First-principles data

At the r²SCAN level, CsAgAu2Se2 (space group C2/m, #12) ((001) in-plane biaxial strain of -1.6%) shows a V/N of 32.3 Å3/atom.
According to HSE, EuPtAl2 (space group R-3m, #166) has an electronic density of states near the Fermi level (within about 0.2 eV) of 0.393 states/eV per atom, a spin polarization ratio near the Fermi energy of 46.45 %, a VRH shear modulus G of 38.75 GPa, an E_VRH of 96.77 GPa, a largest on-site spin moment of 7.126 μ_B and an E − E(Cmcm) of 65.49 meV per atom.
According to r²SCAN, ordered RuAl1.5Ga0.5 (space group C2, #5) has a VRH shear modulus G of 112.2 GPa, an E_VRH of 280.1 GPa, a ν_H of 0.248, a polycrystalline longitudinal sound velocity of 6.869 km s⁻¹ and a transverse sound velocity v_t of the polycrystalline aggregate of 3.977 km s⁻¹.
According to r²SCAN, Ga4AlInN6 (space group Cmmm, #65) (uniaxially strained by +1.6% along [001], zero transverse strain) (remark: without LO-TO splitting) has a top zone-centre optical mode of 690 cm^-1.
At the HSEsol level, ordered Al0.25In0.125Ga0.625As0.875Sb0.125 (space group Pm, #6) shows a calculated VBM–CBM gap of 0.34 eV.
At the r²SCAN level, ordered Al2Se2Te0.5S0.5 (space group Pmm2, #25) ((100) in-plane biaxial strain of -1.5%) shows a maximum first-shell bond length around aluminum of 2.554 Å and a strain perpendicular to the (100) plane of 0.535 %.
According to r²SCAN, La4Pd3Li (space group Pmm2, #25) has an E_f of -0.59 eV/atom.
At the DFT-LDA level, ordered Zr0.5Ti0.5S2 (space group P2/m, #10) ((100) in-plane biaxial strain of +3%) shows an E(ε) − E(0) of 16.77 meV per atom and a half-trace of the in-plane stress tensor (compression negative) of 4.817 GPa.
According to GGA-PBEsol, Nb3In (space group Pm-3n) (+1.5% uniaxial strain along [110]) has an electronic density of states near the Fermi level (within about 0.2 eV) of 1.445 states/eV per atom, an E(ε) − E(0) of -1.808 meV per atom and a σ (uniaxial, tension positive) of -0.559 GPa.
At the HSE level, BaPbCl4 (space group P4/mmm, #123) shows a V/N of 30.8 Å3/atom.
At the HSE level, ordered Cd0.25Hg0.75Te (space group I-42m, #121) ((100) in-plane biaxial strain of +1%) shows a V/N of 35.6 Å3/atom.
At the HSE level, AuCuO (space group P2_1/m, #11) ((100) in-plane biaxial strain of -0.5%) shows a maximum first-shell bond length around oxygen of 2.059 Å.